{"compound": "ZrSeTe", "space_group": "Cm", "method": "r2SCAN+D3(BJ)", "lattice constant a [Å]": 14.73, "b [Å]": 3.881, "unit-cell edge length c [Å]": 13.48}
{"compound": "Mg2VO3", "space_group": "Immm, No. 71", "method": "HSE06", "calculated largest gap near EF [eV]": 3.293, "calculated highest occupied to lowest unoccupied eigenvalue gap [eV]": 3.293, "max. atomic spin moment ms [μB]": 2.336}
{"compound": "TaTi7N4", "space_group": "Imma", "system": "middle pair", "method": "HSE06", "DOS near EF (about ±0.4 eV) [states/eV per atom]": 0.345}
{"compound": "hR24-WB3", "system": "(10-10) facet, 7.5 Å slab", "method": "PBEsol", "surface energy [J/m²]": 3.88}
{"compound": "SnGe6Si", "space_group": "Cm, No. 8", "system": "neutral germanium vacancy (site 1 of 12), 32 atoms per supercell", "method": "GFN1-xTB (tight binding)", "DOS near EF (about ±0.4 eV) [states/eV per atom]": 0.284}
{"compound": "TiSbSe", "space_group": "Immm, No. 71", "method": "SCAN+rVV10", "DOS near EF (about ±0.4 eV) [states/eV per atom]": 0.308}
{"compound": "LaIrSbO6", "space_group": "P312, No. 149", "system": "fluorine substitutional on oxygen, substitution level 1/18", "method": "r2SCAN", "lattice constant a [Å]": 5.304, "unit-cell edge length c [Å]": 5.170, "mean distance between the dopant and its 2 nearest neighbours [Å]": 2.154, "change in average atomic volume [%]": 0.558}
{"compound": "MnFe3Ni2", "space_group": "P4mm, No. 99", "system": "(110) facet, 4.0 Å slab", "method": "HSE06", "DOS near EF (about ±0.2 eV) [states/eV per atom]": 0.300, "degree of spin polarisation around EF [%]": -12.32, "max. atomic spin moment ms [μB]": 4.080}
{"compound": "Mg5Y", "space_group": "P4/mmm, No. 123", "method": "LDA", "mean atomic volume [A^3/atom]": 22.8}
{"compound": "SrMgZn", "space_group": "P4/nmm", "system": "(001) surface, 8.0 Å film", "method": "HSE03", "remark": "doubtful: it includes the strain energy of another functional's geometry", "surface energy [J/m²]": 0.37}
{"compound": "Ag3AsS4", "space_group": "I-42m, No. 121", "method": "PET-OMat-S+D3(BJ) (machine-learned potential)", "B0 [GPa]": 60}
{"compound": "Rh4Ni5", "space_group": "I4/mmm, No. 139", "system": "(100) facet, 7.7 Å slab", "method": "HSE06", "electron work function [eV]": 4.13}
{"compound": "MgScHfFe", "space_group": "P4mm, No. 99", "system": "(110) facet, 6.5 Å slab", "method": "HSE12+SOC", "calculated E_gap [eV]": 0.00}
{"compound": "Cs3RbCu2As2", "space_group": "Pm, No. 6", "method": "r2SCAN0", "calculated largest gap near EF [eV]": 2.421, "calculated highest occupied to lowest unoccupied eigenvalue gap [eV]": 2.421}
{"compound": "Ba2AgAuO4", "space_group": "P4/mmm, No. 123", "method": "LDA", "DOS near EF (about ±0.4 eV) [states/eV per atom]": 0.644}
{"compound": "CrTaC2", "space_group": "P4/mmm, No. 123", "system": "(110) facet, 8.6 Å slab", "method": "HISS", "remark": "doubtful", "magnetic moment [μB per atom]": 0.63}
{"compound": "ZrTe", "system": "selenium substitutional on tellurium in a sheet, substitution level 1/18", "method": "LDA", "electron work function [eV]": 3.98}
{"compound": "Sc2Zr2Se3S3", "space_group": "Pm", "method": "SCAN", "DOS near EF (about ±0.4 eV) [states/eV per atom]": 0.268}
{"compound": "W2Ru4IrPt", "space_group": "Amm2, No. 38", "method": "LDA", "mean atomic volume [A^3/atom]": 13.9}
{"compound": "Zr5Sn3Si", "space_group": "P63/mcm, No. 193", "system": "arsenic substitutional on silicon, substitution level 1/4", "method": "SevenNet-l3i5 (machine-learned potential)", "substitution energy [eV]": -0.60}
{"compound": "Ni6BSi2", "space_group": "P31m, No. 157", "system": "germanium substitutional on silicon, substitution level 1/6", "method": "HSEsol", "DOS near EF (about ±0.4 eV) [states/eV per atom]": 0.281}
{"compound": "RuIn2", "space_group": "P4/mmm", "system": "neutral In interstitial, 24-atom cell", "method": "TPSS", "DOS near EF (about ±0.4 eV) [states/eV per atom]": 0.548}
{"compound": "GaS", "space_group": "I4/mcm, No. 140", "method": "r2SCAN", "crystal density [g/cc]": 3.992, "mean distance to the closest neighbouring atom [Å]": 2.471, "lattice constant a [Å]": 7.513, "unit-cell edge length c [Å]": 6.000, "mean bond length at the Ga site for 4-fold coordination [Å]": 2.694, "lab value": "GaS (hexagonal (lamellar), P63/mmc): density 3.86 g/cm³"}
{"compound": "SnGeS2Se2", "space_group": "P21/m", "system": "sheet, 1 layer", "method": "HISS", "remark": "doubtful", "ionization potential [eV]": 7.03}
{"compound": "Ag5Cu", "space_group": "P-3m1, No. 164", "system": "(11-20) facet, 8.5 Å slab", "method": "r2SCAN", "mean distance to the closest neighbouring atom [Å]": 2.697, "slab thickness d between the centres of the outermost atoms [Å]": 7.200, "separation of the closest pair of atoms [Å]": 2.432}
{"compound": "cubic GaSb", "system": "sodium substitutional on gallium, substitution level 1/16", "method": "LDA", "remark": "doubtful: it includes the strain energy of another functional's geometry", "substitution energy [eV]": 1.54}
{"compound": "In2Ga4P5As", "space_group": "P3m1, No. 156", "method": "HSE06", "calculated largest gap near EF [eV]": 1.590, "calculated highest occupied to lowest unoccupied eigenvalue gap [eV]": 1.590}
{"compound": "marcasite-type RuN2", "system": "(100) facet, 10.2 Å slab", "method": "HSE06", "remark": "doubtful", "electron work function [eV]": 4.41}
{"compound": "MoSi2-type Ti2Pd", "space_group": "I4/mmm", "method": "PBEsol+SOC", "DOS near EF (about ±0.4 eV) [states/eV per atom]": 0.786}
{"compound": "NaAlSe2", "space_group": "I-42d, No. 122", "system": "neutral selenium vacancy, 32-atom cell, μi = μi(pure element)", "method": "PET-OMat-S (machine-learned potential)", "energy of formation [eV]": 2.94}
{"compound": "AgZnIn", "space_group": "P3m1, No. 156", "system": "neutral indium vacancy, 27-atom cell, μi = μi(pure element)", "method": "LDA", "remark": "doubtful: it includes the strain energy of another functional's geometry", "energy of formation [eV]": 0.72}
{"compound": "β-YbBO3", "system": "silicon substitutional on boron, substitution level 1/8", "method": "HSE06", "remark": "doubtful: it includes the strain energy of another functional's geometry", "substitution energy [eV]": 2.30}